crystal  symmetry  method  lowest optical-branch frequency at the BZ center (negative for an imaginary mode) [1/cm]
Au4Ag5  I4/mmm  PET-OMat-S (machine-learned potential)  66.93